First-principles data

compound  system  method  remark  result
the reaction MoO(C2H5)F3* → MoO(C2H4)F3* + H* on Mo(110)  -  harmonic transition-state theory on optB88-vdW//rev-vdW-DF2  the same calculation in rev-vdW-DF2 missed its lab check on barriers  log10 of the forward rate constant in s⁻¹ (200 °C) 5.8; log10 of the forward rate constant in s⁻¹ (300 °C) 7.0; log10 of the forward rate constant in s⁻¹ (400 °C) 7.9; log10 of the backward rate constant in s⁻¹ (300 °C, per site at unit coverages) 1.3
the reaction Cu(hfac)(vtms)* → Cu(vtms)* + hfac* on Al-terminated θ-CuAl2(001) precovered with 15.9 Al per nm²  1.83 nm² cell, hfac: hexafluoroacetylacetonate, vtms: vinyltrimethylsilane, SiC5H12  harmonic transition-state theory on rev-vdW-DF2  this method missed its lab check on clean surfaces' barriers; the surface itself rearranges; a bond is so stretched that an adsorbate may be little more than its pieces; an adsorbed state may be short-lived; it may split as it lands; the saddle has no imaginary mode on a rigid slab; may be too fast, as any rise to the separated fragments isn't counted  log10 of the forward rate constant in s⁻¹ (200 °C) 12.1; log10 of the forward rate constant in s⁻¹ (300 °C) 12.2; log10 of the forward rate constant in s⁻¹ (400 °C) 12.3
C2H2* → 2 CH* on Ru(10-11)  -  harmonic transition-state theory on optB88-vdW//rev-vdW-DF2  the same calculation in rev-vdW-DF2 missed its lab check on barriers  log10 of the forward rate constant in s⁻¹ (200 °C) 8.9; log10 of the forward rate constant in s⁻¹ (300 °C) 9.6; log10 of the forward rate constant in s⁻¹ (400 °C) 10.1; log10 of the backward rate constant in s⁻¹ (300 °C, per site at unit coverages) -0.9; log10 of the reaction probability per collision from the gas (300 °C) 0.0
CH3C(N)NC(CH2)O(a) → CH3C(N)NC(CH)O(a) + H(a) on the Cu(111) facet  -  harmonic transition-state theory on r2SCAN+rVV10//rev-vdW-DF2  the same calculation in rev-vdW-DF2 missed its lab check on barriers  log10 of the forward rate constant in s⁻¹ (200 °C) 0.4; log10 of the forward rate constant in s⁻¹ (300 °C) 2.7; log10 of the forward rate constant in s⁻¹ (400 °C) 4.3; log10 of the backward rate constant in s⁻¹ (300 °C, per site at unit coverages) 7.6
the reaction cyclo[CH(O)CH2CH2CHCHCH2CH2CH]* → cod* + O* on Rh(211)  cod: 1,5-cyclooctadiene  harmonic transition-state theory on RPBE//rev-vdW-DF2  -  log10 of the forward rate constant in s⁻¹ (200 °C) 5.0; log10 of the forward rate constant in s⁻¹ (300 °C) 6.5; log10 of the forward rate constant in s⁻¹ (400 °C) 7.5; log10 of the backward rate constant in s⁻¹ (300 °C, per site at unit coverages) -2.4
dissociation of adsorbed cyclo[CH(SiH)CHCHCHCH] into adsorbed Cp and adsorbed SiH on Si-terminated C54-TiSi2(111)  -  harmonic transition-state theory on rev-vdW-DF2  this method missed its lab check on barriers  log10 of the forward rate constant in s⁻¹ (200 °C) 6.9; log10 of the forward rate constant in s⁻¹ (300 °C) 7.9; log10 of the forward rate constant in s⁻¹ (400 °C) 8.6
surface reaction Si2H6(ads) + Cl(ads) → SiH3SiH2(ads) + HCl(ads) on Si-terminated PtSi(011) (lattice parameters b < a < c)  -  harmonic transition-state theory on rev-vdW-DF2  this method missed its lab check on barriers; only an estimate, as no saddle converged  log10 of the forward rate constant in s⁻¹ (200 °C, per site at unit coverages) 5.2; log10 of the forward rate constant in s⁻¹ (300 °C, per site at unit coverages) 6.4; log10 of the forward rate constant in s⁻¹ (400 °C, per site at unit coverages) 7.2; log10 of the backward rate constant in s⁻¹ (300 °C, per site at unit coverages) 10.9
the reaction Ir(MeCp)(cod)* → Ir(cyclo[CCH2CH2CHCHCH2CH2CH])(MeCp)* + H* on Ir(111) precovered with 5.6 NH per nm²  1.61 nm² cell, cod: 1,5-cyclooctadiene  harmonic transition-state theory on rev-vdW-DF2  this method missed its lab check on clean surfaces' barriers; the layer has a lower arrangement that the search missed; the search may have missed a lower arrangement of the layer; may be too fast, as any rise to the separated fragments isn't counted  log10 of the forward rate constant in s⁻¹ (200 °C) 2.5; log10 of the forward rate constant in s⁻¹ (300 °C) 4.4; log10 of the forward rate constant in s⁻¹ (400 °C) 5.7
the reaction Ta(NH)F3* → TaNF3* + H* on N-terminated ε-TaN(10-11)  -  harmonic transition-state theory on r2SCAN+rVV10//rev-vdW-DF2  the same calculation in rev-vdW-DF2 missed its lab check on barriers  log10 of the forward rate constant in s⁻¹ (200 °C) 5.0; log10 of the forward rate constant in s⁻¹ (300 °C) 6.4; log10 of the forward rate constant in s⁻¹ (400 °C) 7.4; log10 of the backward rate constant in s⁻¹ (300 °C, per site at unit coverages) -1.9
cyclo[CH(SiCl2)CHCHCHCH](ad) → C5H5(ad) + SiCl2(ad) reaction on the Si termination of TiSi(210) (unit cell with b < c < a)  -  harmonic transition-state theory on rev-vdW-DF2  this method missed its lab check on barriers; the saddle has no imaginary mode on a rigid slab; the saddle is mainly another motion than the bond's breaking  log10 of the forward rate constant in s⁻¹ (200 °C) 8.3; log10 of the forward rate constant in s⁻¹ (300 °C) 8.9; log10 of the forward rate constant in s⁻¹ (400 °C) 9.3; log10 of the backward rate constant in s⁻¹ (300 °C, per site at unit coverages) 6.5